Computed values

r2SCAN+D4 predicts that Nb2TeSeCl2 (P3m1) has a mass per unit volume of 5.67 g/cm3.
r2SCAN+rVV10 gives KNa₂BN₂ (I4/mmm) a mass per unit volume of 2.29 g/cm3, an energy above the convex hull of competing phases of -37 meV/atom and an E_coh of 3.86 eV/atom.
DFT (PBEsol) predicts that Na₂GeS₃ (Cmc2₁) has a mass per unit volume of 2.40 g/cm3. Measurements on Na2GeS3 (monoclinic, P21/c) find a density of 2.51 g/cm³.
r2SCAN meta-GGA gives BaInGa₃ (I4mm) a mass per unit volume of 6.26 g/cm3, an energy above the convex hull of competing phases of 30 meV/atom, an E_coh of 3.07 eV/atom and a density of states at the Fermi level of 0.30 per eV per atom.
r2SCAN meta-GGA gives Y₄PtZn₃ (Im3̄m) a mass per unit volume of 7.04 g/cm3, an energy above the convex hull of competing phases of 17 meV/atom, an E_coh of 3.95 eV/atom and a density of states at the Fermi level of 0.75 per eV per atom.
r2SCAN meta-GGA predicts that NaCu₂S₂ (R3̄m) has a mass per unit volume of 3.96 g/cm3, an energy above the convex hull of competing phases of 58 meV/atom, an E_coh of 3.54 eV/atom and a density of states at the Fermi level of 0.30 per eV per atom.
r2SCAN meta-GGA gives LiCaLaIr₃ (R3m) a mass per unit volume of 11.53 g/cm3, an energy above the convex hull of competing phases of 48 meV/atom, an E_coh of 5.34 eV/atom and a density of states at the Fermi level of 0.73 per eV per atom.
r2SCAN meta-GGA gives Li₂PdAu (P4/mmm) a mass per unit volume of 9.33 g/cm3, an energy above the convex hull of competing phases of -11 meV/atom, an E_coh of 3.16 eV/atom and a density of states at the Fermi level of 0.25 per eV per atom.